Computed values

Compound & Space group & Functional & Shear modulus of elasticity [GPa] & Young modulus [GPa] & Poisson ratio & ρ [g/cm^3] & Bulk modulus −V(∂P/∂V) [GPa] & Universal anisotropy factor A_U \\
\hline
Zr2Mn2Ge2C & I4/mmm, No. 139 & DFT-r2SCAN & 80.0 & 195 & 0.22 & 6.89 & 117 & 0.50 \\
ZrTa2Ir2Ga2 & R-3m, No. 166 & DFT-r2SCAN & 78.5 & 203 & 0.29 & 12.7 & 159 & 0.34 \\